| Crystal | Theory | Remark | Adsorption energy referenced to the isolated gas-phase atom (negative if bound) [eV] |
|---|---|---|---|
| isolated Mo adatom on W(110) | PBEsol | the same calculation in r2SCAN+rVV10 missed its lab check on metal adatoms | -6.302 |
| single Cu adatom on the Cu_0.75Ga_0.25 surface alloy on Cu(111) (alloyed in the top layer only) | r²SCAN+rVV10 | this method missed its lab check on metal adatoms; the added element's arrangement is assumed | -3.044 |
| Cu monomer on bare AlN(10-10) | HSE06+D3(BJ)//r²SCAN+rVV10 | the same calculation in r2SCAN+rVV10 missed its lab check on metal adatoms | -2.177 |
| individual Ni adatom on the (111) face of nickel | r²SCAN+rVV10 | this method missed its lab check on metal adatoms | -3.606 |
| single Mo adatom on the Mo_0.75Ag_0.25 surface alloy on Mo(110) (alloyed in the top layer only) | RPBE | the same calculation in r2SCAN+rVV10 missed its lab check on metal adatoms; the added element's arrangement is assumed | -4.680 |
| isolated Ge adatom on Co(0001) | r²SCAN+rVV10 | not checked against measurements | -4.554 |
| isolated Cu adatom on Ru(0001) | PBEsol | the same calculation in r2SCAN+rVV10 missed its lab check on metal adatoms | -3.622 |
| isolated Cu adatom on Pd(100) | RPBE | the same calculation in r2SCAN+rVV10 missed its lab check on metal adatoms; the slab's magnetism may be an artefact | -2.809 |